Simulation summary

BeHg17Mg18S36 (space group C2) by r2SCAN => ΔE_f -0.94 eV per atom